* YCoAl2 (Cmcm), +1% uniaxial strain along [100]: HSE06 DOS within ~0.2 eV of EF 0.514 states/eV per atom, strain energy per atom 0.710 meV atom⁻¹, uniaxial stress (tension positive) 1.226 GPa
* CuAu-type InMg: r2SCAN DOS within ~0.2 eV of EF 0.363 states/eV per atom